Calculations on interstitial O in a stack of orthorhombic Hf0.5Zr0.5O2 between TiN(111) electrodes with 5.6 more O per nm² (2.6 angstrom beneath interface no. 1 within the electrode, 6.3×10¹³ per square centimetre) with LAK (remark: one site in one model) yield a Bader charge of the O atom of -1.21 e. Calculations on O on N's site in a stack of amorphous HfO2 between TiN(001) electrodes (in the electrode, 4.2 Å from interface 1, coordinated by 6 Ti, 8.6×10¹³ cm⁻²) with DFT (PBEsol) (remark: one site in one model) yield a Bader charge of the O atom of -1.40 e.